First-principles data

We ran MACE-MPA-0 (machine-learned potential) on Pt4P7Sb [R3] (remark: without LO-TO splitting) and found that its highest Γ-point phonon frequency is 438 cm⁻¹.